DFT results

HSE06@PBE gives a 2D form of BiSb$_{3}$Se$_{3}$Te$_{3}$ (isotropic in-plane strain of -1.2%) a calculated band gap E$_{g}$ of 1.04 eV.
DFT-LDA predicts that Sn2SiC in P-6m2 has an atomic volume of 22.1 Å³/atom.
MACE-MPA-0 (machine-learned potential) gives Ge$_{9}$Si in R3m, No. 160 a B$_{0}$ of 75 GPa.
DFT-LDA predicts that L12 TiNi3 in Pm-3m (remark: doubtful: the average over energy may be far from the value at the Fermi level itself, and can even change the other way) has a density of states within about 0.2 eV of the Fermi energy of 0.462 states/eV per atom and an average v$_{F}$ of 2.025 10⁵ m/s.